With M06-HF, we obtain for Cu2ZnSnS2Se2 in Fmm2 a theoretical band-gap energy of 6.33 eV.
With r²SCAN, we obtain for tetragonal K2 Na1 O8 V1 in I-42m a hole eff. mass (directional harmonic avg.) of 3.581 mₑ and a frequency of the highest optical mode at Γ in the computed cell of 958.2 1/cm.
With r²SCAN, we obtain for monoclinic Se3 Sn5 Te2 in C2/m a cell length a of 14.38 Å, a lattice parameter b of 4.356 Å, a unit-cell parameter c of 10.72 Å, a crystallographic density D_x of 6.166 g cm⁻³, a ⟨d_NN⟩ of 2.999 Å and a lattice angle β of the conventional cell of 119.4 deg.
With DD-RSH-CAM+SOC, we obtain for orthorhombic Cd4 Pb1 Se5 in Imm2 ([100]–[010] shear strain: +1.8%) a theoretical min. direct gap of 2.401 eV.
With MACE-MPA-0 (machine-learned potential), we obtain for BaScSiF in P4/nmm (+1.5% biaxial strain in the (100) plane) a frequency of the lowest Γ-point optical mode (negative values denote imaginary frequencies) of 56.06 1/cm.
Calculations on monoclinic Cd3 Hg1 Se3 Te2 Zn1 in Cm with PBEsol yield an atomic volume of 29.2 Å3/atom.
Calculations on orthorhombic Cs1 Na2 O6 Rb1 Ti2 in Amm2 with LDA (remark: doubtful) yield a hole eff. mass (directional harmonic avg.) of 2.003 mₑ.
Calculations on monoclinic Ga1 In3 P2 Sb2 in Cm with PBEsol yield a frequency of the lowest Γ-point optical mode (negative values denote imaginary frequencies) of 32.37 1/cm.